Computed values

Crystal; Symmetry; Case; Theory; Remark; Result; expt.
Cu2ZnGeSe3Te; Cm; -; vdW-DF3-opt2; -; calculated band-gap energy 0.0 eV; -
O4 V1 Zr1; C2/m; -; BLYP+U; -; largest atomic spin magnetic moment 1.011 μ_B; -
rock-salt CdS; Fm-3m; -; r2SCANh; doubtful; "calculated maximum gap around the Fermi energy 1.332 eV; calculated electronic gap between occupied and empty levels 1.332 eV"; CdS (hexagonal (greenockite)): band gap 2.42 eV (direct)
N2 Ru1 Zr4; Cmcm; -; BEEF-vdW; -; density of states N(E) averaged over approximately EF ± 0.4 eV 0.514 states/eV per atom; -
S8 Sn1 Ti2 W1; C2/m; neutral Sn_Ti, 36-atom supercell, elemental reference states; DFT-PBEsol; -; ΔEf 3.1 eV; -
Al4 Co1 Cu1; P3m1; -; DFT-PBEsol; -; "density of states N(E) averaged over approximately EF ± 0.4 eV 0.477 states/eV per atom; degree of spin polarisation around EF -16.88 %; largest atomic spin magnetic moment 0.643 μ_B"; -
Fe2 Ge1 Mn4 Si1; P-4m2; Ga_Ge, 1 of 4 replaced; DFT-PBEsol; doubtful; "lattice parameter along the a axis 3.945 angstrom; lattice constant c 5.595 angstrom; average bond length at the dopant site (8 nearest neighbors) 2.449 angstrom; volumetric strain based on volume per atom 0.152 %"; -
Ga1 O1 Sc3; Pm-3m; S_O, 1 of 7 replaced; hybrid DFT (HSE06); -; substitution energy E_sub 3.7 eV; -
(001)-oriented trirutile WV2O6 surface; -; slab thickness = 8.6 Å; hybrid DFT (HSE06); -; ionization potential 4.6 eV; -
(110)-oriented Co3 Fe1 Ga2 surface; P4/mmm; slab thickness = 8.0 Å; SCAN+rVV10; doubtful: it includes the strain energy of another functional's geometry; γ_surf 2.2 J/m²; -
B2 Ir3; Fdd2; -; BEEF-vdW; doubtful: it includes the strain energy of another functional's geometry; E_f -0.2 eV atom⁻¹; -
Sn1 Te2 Zn1; -; neutral v_Te (next to 3 Zn) in a sheet, 36-atom supercell, elemental reference states; r2SCAN+SOC; doubtful: it includes the strain energy of another functional's geometry; ΔEf 2.8 eV; -
Pt1 Se3 Te1 Ti1; P3m1; Rh_Pt, 1 of 4 replaced; HSE06+D3(BJ); -; density of states N(E) averaged over approximately EF ± 0.4 eV 0.299 states/eV per atom; -
Au8 In3; C2/m; Ag_In (next to 11 Au and 1 In), 1 of 9 replaced; hybrid DFT (HSE06); doubtful: it includes the strain energy of another functional's geometry; substitution energy E_sub 0.2 eV; -
Hg3 S3 Se5 Zn5; P3m1; -; HISS; -; "calculated maximum gap around the Fermi energy 1.248 eV; calculated electronic gap between occupied and empty levels 1.248 eV"; -
hexagonal BiPO4; P3121; As_P, 1 of 6 replaced; DFT-PBEsol; -; substitution energy E_sub 4.0 eV; -